Calculated properties

HfSn4S3Se7 [P3m1]
functional: optB88-vdW
calculated gap between filled and empty levels: 0.126 eV

LaCo$_{12}$B$_6$ [R$\bar{3}$m, rhombohedral]
functional: DFT (PBEsol)
density of states within about 0.4 eV of the Fermi level: 0.870 states/eV per atom
spin polarisation near the Fermi level: -18.28 %
largest spin moment on one atom: 0.809 μB
experiment: ordered moment = 0.84 μB (for Co, 2 K, 18h site, conical structure, neutron diffraction)

Co$_4$Ni$_5$ [I4/mmm, tetragonal], (100) slab, 7.4 Å film
functional: r²SCAN+rVV10
work function: 4.59 eV

Cu$_2$SiSe$_3$ [Cmc2$_1$, orthorhombic]
functional: r²SCAN+D4
remark: doubtful: it includes the strain energy of another functional's geometry
formation energy: -0.34 eV per atom